DFT results

PBE+D3(BJ) run on ZnSnO2 (P4mm) finished: mass per unit volume = 5.373 g cm⁻³, mean NN distance = 2.069 angstrom, lattice parameter a = 3.872 angstrom, lattice constant c = 4.453 angstrom, average of the 4 shortest interatomic distances from the Zn site = 2.017 angstrom
rigid-ion Morse (force field) run on SnSiO4 (C2), under 2 GPa pressure (remark: doubtful: it relaxed to a cell whose proportions differ from the given one's by over 8%) finished: mean atomic volume = 17.7 A^3/atom